Calculated properties

According to r2SCAN+rVV10, an inhibitor layer of butylphosphonic acid (bound by BuPO3H2 → PC4H10O3* + H*) on AlN(0001) slab in which three of every four top aluminum atoms carry NH2 and the fourth carries NH3 (1.00 nm² surface unit cell, packing density 1.0 molecules/nm²) (remark: the polar slab has an unscreened field; this layer may not form) has a mean Q_Bader of a molecule's largest adsorbed fragment of -0.83 e and a μ_cell(inhibited) − μ_cell(uninhibited), positive for the positive end outward of -0.39 e Å.